Computed values

SiCl(CH3)3* → SiCl(CH3)2* + CH3* on Cu(111)
functional: RPBE//rev-vdW-DF2
remark: not checked against measurements
reaction energy (each species adsorbed separately): 1.08 eV

amorphous-phase GeSe2, reaction Se-Se + CH3OH → Se-OCH3 + H-Se of one molecule with one Se-Se bond, at one typical 2.35 Å bond, attacked Se bonded to 1 Se and 1 Ge, leaving Se bonded to 1 Se and 1 Ge at 97° to the bond
functional: r2SCAN+rVV10
remark: this method missed its lab check on reaction energies; a learned potential made the glass; includes a lasting rearrangement of the glass
reaction energy (from the free gas and the empty glass, negative if favourable): 1.25 eV

the reaction CH3CH2CCHCCHCH* → CHCHCCHC* + C2H5* on Co/Si-terminated CoSi2(110)
functional: r2SCAN+rVV10//rev-vdW-DF2
remark: not checked against measurements
reaction energy (each species adsorbed separately): 0.61 eV

β-Si3N4(0001) surface with 6.0 NH2/nm² and 6.0 NH/nm², reaction N-Zr(NH2)(NMe2)2* + NH3 → N-Zr(NH2)2(NMe2)* + HNMe2 (co-reactant's ligand exchange; following N-H* + Zr(NMe2)4 → N-Zr(NMe2)3* + HNMe2 and then N-Zr(NMe2)3* + NH3 → N-Zr(NH2)(NMe2)2* + HNMe2; the grafted Zr is bonded to one NH and one NH2 of the surface), cell area 1.50 nm²
functional: r2SCAN+rVV10
remark: not checked against measurements
reaction energy (from the separated reactants to the separated products): 0.42 eV
reaction energy (from the separated reactants to the separated products, at the best site found): 0.22 eV
reaction energy (from the separated reactants to the adsorbed products, before desorption): -0.48 eV
desorption energy of the gaseous product: 0.90 eV

amorphous-phase HfAl2O5, reaction Al-O + HCl → Al-Cl + H-O of one molecule with one Al-O bond, 3-bond average, typical sites
functional: PBE0-D3(BJ) on r2SCAN+rVV10 geometries
remark: the same calculation in r2SCAN+rVV10 missed its lab check on reaction energies; a learned potential made the glass; the search is unsure in glasses with a metal; many such bonds gave no path; at some sites the attacked bond doesn't fully break; at some sites it includes a lasting rearrangement of the glass
reaction energy (from the free gas and the empty glass, negative if favourable): 1.72 eV

InAs (111)B (clean, 2x2 reconstruction), reaction Ga(CH3)3(g) → Ga(CH3)2* + CH3* (dissociative adsorption) at two atoms of one trimer (bare As and bare As), 1.92 nm² supercell
functional: HSE06-D3(BJ)//r2SCAN+rVV10
remark: not checked against measurements; other bonds change too
reaction energy (from the separated reactants to the product): 0.01 eV

the reaction SiF2CH3* → SiFCH3* + F* on Si/Ti-terminated Ti5Si3(0001)
functional: r2SCAN+rVV10//rev-vdW-DF2
remark: not checked against measurements; run without spin, with rev-vdW-DF2's change with spin added; the program warned about an electronic state
reaction energy (each species adsorbed separately): -0.76 eV

the reaction NH3* → NH2* + H* on Ir(211) precovered with 1.6 hfac per nm², 1.82 nm² cell, hfac: hexafluoroacetylacetonate
functional: rev-vdW-DF2
remark: not checked against measurements
reaction energy (each species adsorbed separately): -0.30 eV

MoOBr4(ads) → MoBr4(ads) + O(ads) on tetragonal MoSi2(110) (Mo/Si termination)
functional: RPBE//rev-vdW-DF2
remark: this method puts whole depositions too far uphill
reaction energy (each species adsorbed separately): -0.53 eV

non-crystalline SiO2 with 4.1 surface OH per nm², reaction O-H* + O-Cu(dmap)* → (O)2Cu* + Hdmap (later ligand exchange; following O-H* + Cu(dmap)2 → O-Cu(dmap)* + Hdmap; the grafted Cu is bonded to one O of the surface; dmap = 1-dimethylamino-2-propoxo), 1.45 nm² supercell
functional: r2SCAN+rVV10
remark: not checked against measurements; one patch of a glass that a learned potential made
reaction energy (to the separated products, at the best site found): 2.36 eV

dissociation of adsorbed H2O2 into adsorbed OOH and H on O-precovered Rh(111) (11.9 O atoms per nm²), supercell area of 1.01 nm²
functional: rev-vdW-DF2
remark: not checked against measurements; the layer rearranges into a higher form than its reference, and a lower one may exist; an adsorbed state may be short-lived
reaction energy (each species adsorbed separately): 1.03 eV

CH2C(CH)NH* → CH2C(CH)N* + H* on Al/Cu-terminated θ-CuAl2(101)
functional: optB88-vdW//rev-vdW-DF2
remark: not checked against measurements; a pose that displaces a surface atom is lower
reaction energy (each species adsorbed separately): -0.47 eV